[TASK] an O vacancy with added 2 H near the interface of orthorhombic Hf0.5Zr0.5O2(100) on amorphous SiO2, 1.9 Å into the amorphous SiO2 from interface 1 (remark: one site in one model; the passivant doesn't stay bonded at the defect; the same calculation in HSE06 missed its lab check): (+2/0) charge transition level above the VBM of orthorhombic Hf₀.₅Zr₀.₅O₂ = 2.85 eV, (0/-2) charge transition level above the VBM of orthorhombic Hf₀.₅Zr₀.₅O₂ = 4.32 eV
[r2SCAN+rVV10] clean diamond(001)-(2×1) surface, neutral Ge atom on C's site, 1.01 nm² cell: average Ge–host bond length, fourth atomic layer, between dimer rows = 1.81 Å, mean Ge–host bond length at a layer-4 site under a dimer row = 1.75 Å, mean Ge-host bond distance (Ge in the 6th atomic layer) = 1.77 Å, mean bond length of Ge to its host neighbors in the ninth layer = 1.77 Å
[rev-vdW-DF2] alpha-cristobalite SiO₂ (101) surface carrying 4.9 × 10¹⁴ single silanols/cm², band of the bend of OH bonded to In (mixed with the torsion of OH bonded to Si; the higher in wavenumber of 2 such; one mode per cell) at the reacting site after the step In-O-H* + HfCl4 → In-O-HfCl3* + HCl (earlier: InMe3 binds at O-H and loses Me as CH4, then H2O replaces the grafted group's Me with OH, releasing CH4 (twice)), 1.6 nm² cell (remark: not checked against measurements; the product may have lower forms): surface-normal component of the infrared intensity per cell = 24 km/mol
[HSE06 ΔSCF on r2SCAN+rVV10 geometries] Si(100)-(2×1) with one NH₂ and one H coadsorbed on each dimer in a non-alternating arrangement along the row, I atom (in H2ISi; bonded to Si) of reacted SiH2I2 (split into H2ISi (on N) and I (with no bond to the surface)), coverage 0.85 per nm² (remark: not checked against measurements; other products may be lower): I 3d5/2 binding energy shift relative to I bonded to Si in gas-phase SiH₂I₂ = -1.73 eV
[DD-r2SCAN] zinc blende Si₀.₅Ge₀.₅ (space group F4̄3m), iron dopant on a silicon site, an ordered alloy, in its lowest form at each charge (remark: the spin is unsure; not checked against measurements): P_min (q = 0), lowest principal value of the elastic dipole tensor P_ij (P > 0 for expansion) = -3.8 eV, second-largest principal component of the elastic dipole tensor for charge state 0 (positive if the defect expands the lattice) = 4.0 eV, highest principal component of the elastic dipole tensor, P_max (charge state 0, positive for expansion of the host) = 4.0 eV
[DD-PBE0 on HSE06 geometries] beta-Si₃N₄ (space group P6₃/m), carbon dopant on a silicon site complexed with a titanium dopant on a silicon site, charge -3, spin 1/2, about C1 symmetry, nucleus: Ti with 4 N at 1.91 to 2.07 Å, part of the defect and with the most spin: atomic spin population (Voronoi partitioning) = 0.906 electrons
[LDA on r2SCAN+rVV10 geometries] freestanding (111)-oriented film of R3-phase HfO₂ (5 cation layers thick), indexed on a 5.1 × 5.1 × 5.1 Å cell, with 2 × (O replaced by NH) on each face per 44 Å² cell, faces named by its polarization as cut (remark: not checked against measurements; the film left that phase as it relaxed, and what it became depends on the search; rough, as the bare film leaves this phase): reaction energy ΔE per replacement of O with NH on the pristine film, consuming NH₃ and releasing H₂O (negative if favourable) = 0.908 eV
[r2SCAN molecular dynamics] SiC (space group P63mc), recoiling C atom, 4H polytype, on one of the polytype's inequivalent sites, bonded to 4 Si, 192-atom cell at 0 K, kicked along [0.01 0.04 -0.05 1], 69° from pointing at a bonded neighbour, on a line that passes 0.1 Å from the Si atom 3.1 Å ahead, one trajectory after a recoil of 67.5 eV: PKA displacement at t = 269.81 fs = 0.41 Å, PKA displacement at t = 405.25 fs = 0.29 Å, PKA displacement at t = 609.22 fs = 0.47 Å
[r2SCAN on HSE06 geometries] ordered Hf₀.₅Zr₀.₅O₂ (space group Pc), gallium dopant on a hafnium site complexed with an yttrium dopant on a zirconium site, polar orthorhombic phase, Hf and Zr in alternate (001) planes, charge -1, spin 1/2, about C1 symmetry, nucleus: Hf with 7 O at 2.03 to 2.28 Å, 4.58 Å from the atom with the most spin (remark: this charge is never the stable one): atomic spin population (Voronoi partitioning) = 0.001 electrons
[rev-vdW-DF2] gaseous GaC6H13O3 in the saturated vapor over solid Ga2(C4H7O3)2(Me)4 (C4H7O3 has SMILES COC(=O)C(C)[O-]), molecular crystal, space group P21, 2 formula units per primitive cell (remark: this method missed its lab check on differences between like compounds; melting and decomposition are ignored; this method overstates metal-organics' vapor pressures, on average over tenfold; this functional's sublimation energies depend on the pseudopotentials): mole fraction at the temperature giving a vapor pressure of 1 Torr = 0.063
[PBEsol on HSE06 geometries] zinc blende GaAs, palladium dopant on a gallium site, charge 0, spin 3/2, about Td symmetry, nucleus: Ga with 4 As at 2.45 Å, 6.94 Å from the atom with the most spin, mean of 12 alike (remark: the ground state is unsure; the isotropic part lacks core polarization): ⁶⁹Ga isotropic hyperfine coupling = -2.22 MHz, b(⁶⁹Ga) (axial hf term, A∥ = a + 2b) = -0.07 MHz
[HSE06 on r2SCAN+rVV10 geometries] (Zn, Mo) co-doped layered hexagonal AlN with 25% Zn and 8.33% Mo on the cation sites, layers held flat, stress-free, one quasi-random Al32Zn12Mo4N48 cell (remark: not checked against measurements; an electronic state is unsure): valence-band maximum relative to that of the wurtzite phase, aligned at the anions = -0.01 eV, conduction band edge position relative to the wurtzite conduction band edge, aligned at the anions = -0.25 eV
[r2SCAN with semicore states] amorphous oxide of In and Zn in the atomic ratio 5:1, O atom (bonded to 1 In and 3 Zn at 1.91 to 2.26 Å), defect-free, quenched sample 3 (remark: such values missed their lab check; a learned potential made the glass): electric quadrupole coupling constant C_Q of the O-17 nucleus = -2.78 MHz
[LC-ωPBE-D3(BJ)/SMD//B3LYP-D4] aqueous-phase reaction between H₂O and W(O)₂(OH)(NHW(O)₂(OH)) producing W(O)₂(OH)(NH₂) and W(O)₂(OH)₂, undissociated molecules at 1 mol/L in pure water, no explicit solvent (remark: checked against only a few measurements): ΔG of reaction (25 °C) = -50.9 kJ mol⁻¹
[rev-vdW-DF2//r2SCAN+rVV10] H-Ge(100) surface (2×1, 1 H on each dimer atom), etch step (*Ge)2(*GeH)Ge(NH2) + HCl(g) → (*Ge)2GeCl(NH2) + *GeH2 (HCl breaking the Ge-Ge dimer bond), 1.28 nm² cell (remark: r2SCAN+rVV10 missed its lab check on barriers; a higher saddle may lie on the way): transition-state energy relative to the separated reactants = 0.70 eV, back-reaction barrier = 1.33 eV
[r2SCAN-D4/SMD//B3LYP-D4] aqueous-phase Si–O bond cleavage by H2O in a Si(CH₃)(OH)₂-OSiH₃ cluster model of low-k organosilicate glass, 2 further explicit waters, in pure water, associative path (remark: this method missed its lab check; the change with temperature is unreliable): log₁₀(k_TST/s⁻¹) per bond (pure H₂O, 80 °C) = -3.5, log₁₀(k_TST/s⁻¹) per bond (pure H₂O, 160 °C) = -2.4
[rev-vdW-DF2] Ir(100) with adsorbed CH₃C(O)₂CHCO: net QTAIM charge on the adsorbate = -1.40 e, ΔΦ (after minus before adsorption) at one adsorbate per 1.19 nm² = -0.56 eV, largest harmonic frequency of the adsorbed species = 3045 cm^-1
[r2SCAN+rVV10 on rev-vdW-DF2 geometries] clean GaN(101̄0) surface, ordered monolayer of the thiol C10H5F17S (R-SH → RS* + H*, R = 1H,1H,2H,2H-perfluorodecyl, H* on a surface anion), 2.03 molecules per nm², 1 per cell (remark: not checked against measurements): energy of reaction per attached molecule starting from the unfunctionalised substrate and the gas (negative if downhill) = -3.85 eV
[LDA on PBEsol geometries] Mo (space group Im3̄m), W randomly substituted for Mo, 6.0 per 100 lattice sites: density of states at the Fermi level = 0.55 states/(eV atom)
[DFT (r2SCAN)] amorphous multicomponent oxide with In, Ga and Zn cations in a mole ratio of 1:3:6, Zn atom (bonded to 4 O; to 5 O without the defect; 3.28 Å from the defect) at interstitial H (charge -1; as H on metal; nearest metals Zn at 1.6 Å, Zn at 1.7 Å, Zn at 2.8 Å, Zn at 2.8 Å and Ga at 2.9 Å) (remark: not checked against measurements; a learned potential made the glass; usually not the lowest form at this charge; includes a lasting rearrangement of the glass; without the cell's charged background, about 0.2 eV higher per unit of positive charge; with the core hole its sign may differ): ΔE_B(Zn 1s, initial state) with respect to the pristine-film Zn average = 0.12 eV, initial-state zinc 1s core-electron binding energy minus that of the same atom without the defect = -0.08 eV
[DFT (r2SCAN)] VN (space group P6̄m2), tin dopant on a nitrogen site (remark: not checked against measurements): defect formation energy of dissolved Sn, chemical potentials set by bulk Sn and N₂ = 12.95 eV
[DFT (r2SCAN)] amorphous multicomponent oxide with In, Ga and Zn cations in a mole ratio of 1:1:4, Zn atom (bonded to 4 O; 2.39 Å from the defect) at interstitial H (charge -1; as a hydroxyl; nearest metals Zn at 2.4 Å, Ga at 2.6 Å, Zn at 2.6 Å, Ga at 2.7 Å and Zn at 2.8 Å) (remark: not checked against measurements; a learned potential made the glass; the structure isn't a minimum in HSE06; it may ionize in a larger cell; metals trap two of the electrons, and in HSE06 such forms are almost never as stable as charge +1; includes a lasting rearrangement of the glass; without the cell's charged background, about 0.2 eV higher per unit of positive charge; with the core hole its sign may differ): ΔE_B(Zn 1s, initial state) with respect to the pristine-film Zn average = -0.04 eV, initial-state zinc 1s core-electron binding energy minus that of the same atom without the defect = 0.00 eV
[ωB97X-D3(BJ)] gas-phase protolysis SiH(N(CH3)2)3 + HBr → SiHBr(N(CH3)2)2 + HN(CH3)2: Si–N bond distance (reacting bond, first reactant) = 1.72 Å, Mayer bond order of the first reactant's reacting silicon–nitrogen bond = 1.14, first reactant's Hirshfeld charge on silicon = 0.41 e, r(H-Br) for the reacting bond of reactant 2 = 1.42 Å, MBO(H–Br) for the reacting bond in the second reactant = 0.99
[r2SCAN with half a core hole] amorphous In-Ga-Zn oxide (In:Ga:Zn = 2:3:1), O atom (neighbours Ga at 1.88 Å (which has 4 O), In at 2.05 Å (5 O), In at 2.36 Å (7 O), In at 2.44 Å (6 O); 2.31 Å from the defect) at an O vacancy (charge +2; the missing O was bonded to 3 In and 1 Ga; nearest metals In at 2.4 Å, In at 2.4 Å, In at 2.5 Å, Ga at 2.6 Å and Ga at 2.6 Å) (remark: such values missed their lab check; a learned potential made the glass; includes a lasting rearrangement of the glass): O K-edge NEXAFS onset shift referenced to the same atom without the defect = -0.11 eV, O K-edge absorption centroid shift relative to the same atom without the defect = 0.00 eV